Computed values

[r²SCAN] Sc2NiRuGa2 (Pmma, orthorhombic), 2 + 2 superlattice: density = 6.848 g/cm³, mean distance to the nearest neighbour = 2.638 Å, lattice constant a = 5.160 Å, lattice constant b = 5.183 Å, lattice constant c = 14.11 Å, mean distance from Ru to its 12 nearest neighbours = 2.792 Å
[r²SCAN] CdTiAlGa (Pmmm), 1 + 1 superlattice: calculated band gap = 0.00 eV
[PBEsol] ordered Zr0.5Ti0.5Ni2 (Cmmm, orthorhombic): calculated band gap = 0.00 eV
[vdW-DF2] Zr2InN (R-3m) (remark: doubtful: it includes the strain energy of another functional's geometry): energy of formation = -0.99 eV per atom